rev-vdW-DF2 gives adsorbed CH$_3$OH → adsorbed CH$_2$OH + adsorbed H on Rh(111) bearing 2.5 Me-amd ligands per nm² (1.57 nm² cell, Me-amd: N,N'-dimethylacetamidinate) (remark: not checked against measurements) a ΔE$_{rxn}$ (species adsorbed separately) of -0.02 eV. RPBE//r2SCAN+rVV10 predicts that the etch step (*As)2(*AsH)GaCl → the surface without it + GaCl(g) (GaCl leaving; once the site has reacted with 1 HCl) on clean GaAs(110) surface (cell area 1.35 nm²) (remark: not checked against measurements; it's only for a move to another site) has a reaction energy with the products still on the surface, before desorption of 1.02 eV. r2SCAN+rVV10//rev-vdW-DF2 gives loss of one Br atom from adsorbed SiBrI to the surface, forming SiI* and Br*, on Si-terminated Mo$_5$Si$_3$(110) (remark: not checked against measurements) a ΔE$_{rxn}$ (species adsorbed separately) of -0.55 eV. optB88-vdW//rev-vdW-DF2 predicts that dissociation of adsorbed CH$_3$NC(CH$_2$)NCH$_2$ into adsorbed CH$_3$NC(CH$_2$)N and CH$_2$ on Al/Cu-terminated η2-CuAl(001) (axis setting b < c < a) (remark: not checked against measurements) has a ΔE$_{rxn}$ (species adsorbed separately) of -0.88 eV. r2SCAN+rVV10 gives the etch step (*N)SiF3 + HF(g) + HF(g) → *NH + HF(g) + SiF4(g) (HF breaking the last Si-N back bond, with a second HF as the proton's relay; once the site has reacted with 2 HF) on Si$_3$N$_4$ (amorphous, surface NH$_2$: 4.3 nm⁻², surface NH: 4.3 nm⁻²) (four-coordinate Si site, Si-F = 1.57/1.58/1.59 Å and Si-N = 1.68 Å in the initial state, 1.68 Å bond dissociates, 1.16 nm² periodic cell) (remark: not checked against measurements; its edge-sharing tetrahedra may be unusually reactive; one patch of a glass that a learned potential made; one site of one small amorphous model; the by-product is still bonded; the reference surface relaxed to a lower form; the surface is metastable, as it has a lower form) a reaction energy from separated reactants to adsorbed products of -1.29 eV. RPBE//rev-vdW-DF2 predicts that the reaction Ni(cyclo[C(CHCH3)CHCHCHCH])* → Ni* + cyclo[C(CHCH3)CHCHCHCH]* on Ni-terminated δ-Ni2Si(100) (axes b < a < c) precovered with 15.3 Si per nm² (supercell area of 1.05 nm²) (remark: this method puts whole depositions too far uphill) has a ΔE$_{rxn}$ (species adsorbed separately) of 0.05 eV. rev-vdW-DF2 predicts that loss of one H atom from adsorbed AlH$_2$(CH$_2$CHCH$_2$) to the surface, forming AlH(CH$_2$CHCH$_2$)* and H*, on Al-terminated Ni$_2$Al$_3$(10$\bar{1}$1) (remark: this method puts whole depositions too far uphill) has a ΔE$_{rxn}$ (species adsorbed separately) of -0.23 eV. RPBE//rev-vdW-DF2 gives AlH$_2$(CH$_3$)* → AlH(CH$_3$)* + H*, Al/Cu-terminated θ-CuAl$_2$(101) (remark: this method puts whole depositions too far uphill) a ΔE$_{rxn}$ (species adsorbed separately) of -0.14 eV. r2SCAN+rVV10 gives the etch step F2(g) → 2 F (each on 2 Zr), with the surface's Zr-O and O-O formed, and Zr-O parted (F2 breaking its F-F bond) on clean m-ZrO$_2$(001) (1.07 nm² supercell) (remark: not checked against measurements; other bonds change too; the surface is metastable, as it has a lower form) a reaction energy ΔE$_r$ from the isolated reactants to the product of -6.22 eV. RPBE//rev-vdW-DF2 gives the reaction Hf(NH)I3* → HfNI3* + H* on Hf/N-terminated HfN(100) (remark: this method puts whole depositions too far uphill) a ΔE$_{rxn}$ (species adsorbed separately) of 0.23 eV. RPBE//rev-vdW-DF2 predicts that the reaction Al(CH3CH(CH2)CH3)3Cl* + ZrCp2Cl* → Zr(CH3CH(CH2)CH3)Cp2Cl* + Al(CH3CH(CH2)CH3)2Cl* on Al-terminated D023-ZrAl3(110) (remark: this method puts whole depositions too far uphill) has a ΔE$_{rxn}$ (species adsorbed separately) of 0.25 eV. rev-vdW-DF2 gives the reaction HfBr4* → HfBr3* + Br* on Si-terminated HfSi(210) (axes b < c < a) (remark: this method puts whole depositions too far uphill) a ΔE$_{rxn}$ (species adsorbed separately) of -0.04 eV. rev-vdW-DF2 gives RuO(CH$_2$CHCHCH$_2$)(ads) → Ru(CH$_2$CHCHCH$_2$)(ads) + O(ads) on Ru(10$\bar{1}$5) at an O precoverage of 8.9 nm⁻² (supercell area of 1.35 nm²) (remark: this method puts whole depositions too far uphill; the layer rearranges into a higher form than its reference, and a lower one may exist; the search may have missed a lower arrangement of the layer) a ΔE$_{rxn}$ (species adsorbed separately) of -0.11 eV. r2SCAN+rVV10//rev-vdW-DF2 predicts that decomposition of adsorbed Al(C$_2$H$_5$)$_3$Cl to adsorbed Al(C$_2$H$_5$)$_2$Cl and adsorbed C$_2$H$_5$ on Al/Ru-terminated RuAl(110) (remark: this method puts whole depositions too far uphill; a bond is so stretched that an adsorbate may be little more than its pieces; the slab's lower magnetic state isn't used) has a ΔE$_{rxn}$ (species adsorbed separately) of -1.59 eV. PBE0-D3(BJ) on r2SCAN+rVV10 geometries gives the reaction Ta-N + NH3 → Ta-NH2 + H-N of one molecule with one Ta-N bond in amorphous Ta$_3$N$_5$ network (attack at the Ta of one TaN6 unit, on a typical 2.04 Å bond whose leaving N is shared by 4 Ta at 99°, 112° and 127° to it) (remark: the same calculation in r2SCAN+rVV10 missed its lab check on reaction energies; a learned potential made the glass; other bonds change too; the search is unsure in glasses with a metal; the attacked bond doesn't fully break) a ΔE$_{rxn}$ (vs. free molecule + empty glass, negative = favourable) of 1.06 eV. r2SCAN+rVV10 predicts that the reaction F* + H* → HF(g) (recombinative desorption) at two neighbouring top atoms (Si-F and Si-H) on otherwise H-covered 4H-SiC(0001) (0.98 nm² cell) (remark: not checked against measurements) has a reaction energy ΔE with the products at infinite separation of 4.59 eV. RPBE//rev-vdW-DF2 gives the reaction HCHO* → CH2* + O* on Ir(111) precovered with 2.9 CH2CHCH2 per nm² (1.03 nm² cell) (remark: not checked against measurements) a ΔE$_{rxn}$ (species adsorbed separately) of -0.22 eV. r2SCAN+rVV10//rev-vdW-DF2 gives SiH$_2$Cl$_2$* → SiHCl$_2$* + H* on Co/Si-terminated CoSi(100) with 2.6 acac per nm² (1.56 nm² cell, acac: acetylacetonate) (remark: not checked against measurements; it may split as it lands; the slab's lower magnetic state isn't used) a ΔE$_{rxn}$ (species adsorbed separately) of -0.84 eV. RPBE//rev-vdW-DF2 gives the reaction Ti(CH3)Cl2* → TiCl2* + CH3* on Si/Ti-terminated C54-TiSi2(131) (axes a < b < c) (remark: this method puts whole depositions too far uphill) a ΔE$_{rxn}$ (species adsorbed separately) of -0.07 eV. rev-vdW-DF2//r2SCAN+rVV10 predicts that the reaction TaCl5 → TaCl4* + Cl* (dissociative adsorption) on clean Ta(110) (1.23 nm² supercell) (remark: not checked against measurements; other bonds change too) has an overall reaction energy, from the separated reactants to the product of -5.61 eV. optB88-vdW//rev-vdW-DF2 predicts that the reaction Ti(N(CH3)2)2Cl2* + H* → Ti(N(CH3)2)Cl2* + HN(CH3)2* on Si/Ti-terminated Ti5Si3(0001) (remark: this method puts whole depositions too far uphill; the program warned about an electronic state) has a ΔE$_{rxn}$ (species adsorbed separately) of 0.71 eV. RPBE//rev-vdW-DF2 gives the reaction cyclo[CH(CH2CH3)CH2CH2CH2CH2]* → cyclo[C(CH2CH3)CH2CH2CH2CH2]* + H* on Co/Si-terminated CoSi2(110) (remark: not checked against measurements) a ΔE$_{rxn}$ (species adsorbed separately) of 0.78 eV. rev-vdW-DF2//r2SCAN+rVV10 predicts that the reaction O-H* + InMe3 → O-InMe2* + CH4 (first ligand exchange) on hydroxylated hexagonal La$_2$O$_3$(0001) (10.0 OH nm⁻²) (1.20 nm² supercell) (remark: not checked against measurements; other bonds change too) has a ΔE$_{rxn}$ from the separated reactants to the separated products of -1.72 eV, a reaction energy from separated reactants to adsorbed products, before desorption of -1.88 eV and an energy needed to release the adsorbed product into the gas phase of 0.16 eV. RPBE//rev-vdW-DF2 gives the surface reaction CNH_ads → CN_ads + H_ads on single-crystal Pt(111) (remark: not checked against measurements) a ΔE$_{rxn}$ (species adsorbed separately) of 0.74 eV. ωB97M-V//r2SCAN+rVV10 predicts that the reaction O-H* + O-Ta(NMe2)4* → (O)2Ta(NMe2)3* + HNMe2 (later ligand exchange; following O-H* + Ta(NMe2)5 → O-Ta(NMe2)4* + HNMe2; the grafted Ta is bonded to one O of the surface) on amorphous SiO$_2$ with an areal OH density of 4.1 groups/nm² (1.45 nm² supercell) (remark: not checked against measurements; one patch of a glass that a learned potential made) has a reaction energy with products at infinite separation of 0.10 eV, a ΔE$_{rxn}$ (separated products, best site found) of -0.08 eV, a reaction energy ΔE before by-product desorption, products adsorbed of -0.86 eV and an energy needed to release the adsorbed product into the gas phase of 0.96 eV. r2SCAN+rVV10//rev-vdW-DF2 predicts that CH$_3$OH* dissociation to CH$_2$OH* + H* on C$_6$H$_6$/Mo(110) with 1.7 C$_6$H$_6$ species/nm² (supercell area of 1.75 nm²) (remark: not checked against measurements) has a ΔE$_{rxn}$ (species adsorbed separately) of -0.70 eV. rev-vdW-DF2 predicts that CHCHCH* → C$_2$H$_2$* + CH* on the Ni/Si-terminated NiSi(010) surface (b < a < c) (remark: not checked against measurements) has a ΔE$_{rxn}$ (species adsorbed separately) of -0.10 eV. RPBE//rev-vdW-DF2 predicts that the reaction Si3H8* → SiH3SiH2* + SiH3* on Si-terminated Mo3Si(110) precovered with 8.9 Cl per nm² (1.35 nm² cell) (remark: not checked against measurements; the layer rearranges into a higher form than its reference, and a lower one may exist) has a ΔE$_{rxn}$ (species adsorbed separately) of 3.11 eV. RPBE//rev-vdW-DF2 gives loss of one H atom from adsorbed CH$_3$NCH$_2$ to the surface, forming CH$_3$NCH* and H*, on Al-terminated NiAl(100) (remark: not checked against measurements) a ΔE$_{rxn}$ (species adsorbed separately) of -0.24 eV.